Calculated properties

At the the study of a defect (r2SCAN, against HSE06's band edges) level, interstitial F in InGa3O6 [P-1] shows an E_f(defect) at EF = (EV + EC)/2 for the most favorable chemical potentials of 2.67 eV and an energy to form the interstitial from its elemental reservoir at a mid-gap Fermi level of -0.15 eV.
At the the study of a defect (r2SCAN+rVV10, against HSE06's band edges) level, an interstitial phosphorus atom in Ge2As2Se5 [P-3m1, No. 164] shows an E_f(defect) at EF = (EV + EC)/2 for the most favorable chemical potentials of 0.90 eV and an energy to form the interstitial from its elemental reservoir at a mid-gap Fermi level of 0.90 eV.
At the the study of a defect (r2SCAN, against HSE06's band edges) level, a copper interstitial in Cu2CdGeSeS3 [Cm, No. 8] shows an E_f(defect) at EF = (EV + EC)/2 for the most favorable chemical potentials of 1.46 eV and an energy to form the interstitial from its elemental reservoir at a mid-gap Fermi level of 1.11 eV.
At the the study of a defect (r2SCAN, against HSE06's band edges) level, an interstitial chlorine atom in BeCdGe2As4 [I-4, No. 82] shows an E_f(defect) at EF = (EV + EC)/2 for the most favorable chemical potentials of 3.20 eV and an energy to form the interstitial from its elemental reservoir at a mid-gap Fermi level of 1.12 eV.
According to the study of a defect (r2SCAN, against HSE06's band edges), antimony incorporated on the germanium sublattice in MgGeP2 [I-42d, No. 122] has an E_f(defect) at EF = (EV + EC)/2 for the most favorable chemical potentials of 1.11 eV.
According to the study of a defect (r2SCAN, against HSE06's band edges), interstitial S in MgTa2N3 [P63/mcm] has an E_f(defect) at EF = (EV + EC)/2 for the most favorable chemical potentials of 10.72 eV and an energy to form the interstitial from its elemental reservoir at a mid-gap Fermi level of 9.33 eV.
According to the study of a defect (r2SCAN, against HSE06's band edges), an interstitial lithium atom in Ca6Si2O [P21/c, No. 14] has an E_f(defect) at EF = (EV + EC)/2 for the most favorable chemical potentials of 1.24 eV and an energy to form the interstitial from its elemental reservoir at a mid-gap Fermi level of 1.21 eV.
According to the study of a defect (r2SCAN, against HSE06's band edges), an interstitial iron atom in Mg2SeS [P-4m2, No. 115] has an E_f(defect) at EF = (EV + EC)/2 for the most favorable chemical potentials of 1.80 eV and an energy to form the interstitial from its elemental reservoir at a mid-gap Fermi level of 1.80 eV.
According to the study of a defect (r2SCAN, against HSE06's band edges), copper incorporated on the scandium sublattice in Sc2GeO5 [C2/c, No. 15] has an E_f(defect) at EF = (EV + EC)/2 for the most favorable chemical potentials of 0.66 eV.
According to the study of a defect (r2SCAN+rVV10, against HSE06's band edges), interstitial Fe in CdIn4Sb4Se [R3m] has an E_f(defect) at EF = (EV + EC)/2 for the most favorable chemical potentials of 2.12 eV and an energy to form the interstitial from its elemental reservoir at a mid-gap Fermi level of 2.12 eV.
At the the study of a defect (r2SCAN, against HSE06's band edges) level, an interstitial phosphorus atom in ZrSnO4 [Cmmm, No. 65] shows an E_f(defect) at EF = (EV + EC)/2 for the most favorable chemical potentials of 1.60 eV and an energy to form the interstitial from its elemental reservoir at a mid-gap Fermi level of -0.24 eV.
According to the study of a defect (r2SCAN, against HSE06's band edges), strontium incorporated on the scandium sublattice in scheelite ScVO4 has an E_f(defect) at EF = (EV + EC)/2 for the most favorable chemical potentials of 1.58 eV.
At the the study of a defect (r2SCAN, against HSE06's band edges) level, interstitial Co in SnSi2O6 [C2/c] shows an E_f(defect) at EF = (EV + EC)/2 for the most favorable chemical potentials of 0.09 eV and an energy to form the interstitial from its elemental reservoir at a mid-gap Fermi level of 0.09 eV.
According to the study of a defect (r2SCAN+rVV10, against HSE06's band edges), interstitial O in Pb2SbI [R-3m] has an E_f(defect) at EF = (EV + EC)/2 for the most favorable chemical potentials of 0.56 eV and an energy to form the interstitial from its elemental reservoir at a mid-gap Fermi level of -2.02 eV.
According to the study of a defect (r2SCAN+rVV10, against HSE06's band edges), Rh on Sn's site in MgZnSn2As4 [I-4] has an E_f(defect) at EF = (EV + EC)/2 for the most favorable chemical potentials of 2.70 eV.
According to the study of a defect (r2SCAN+rVV10, against HSE06's band edges), arsenic incorporated on the selenium sublattice in Ge4Se9 [Pca21, No. 29] has an E_f(defect) at EF = (EV + EC)/2 for the most favorable chemical potentials of 1.53 eV.